Calculated properties

Task: estimate the HSE06 result for Se on Si's site near the interface of pseudomorphic Si0.75Ge0.25 on Si(001) (2.1 Å into the Si0.75Ge0.25 from interface 1, at a site bonded to 4 Si) (remark: one site in one model; this method missed its lab check).
Answer: position of the vertical +2 → +1 level above the top of the valence band of Si$_{0.75}$Ge$_{0.25}$ 0.33 eV, ionic relaxation energy in charge state +1 after a vertical transition from charge state +2 0.03 eV, position of the vertical +1 → +2 level above the top of the valence band of Si$_{0.75}$Ge$_{0.25}$ 0.27 eV, ionic relaxation energy in charge state +2 after a vertical transition from charge state +1 0.03 eV and mass-weighted distortion ΔQ (+2/+1) 0.6 amu^½ Å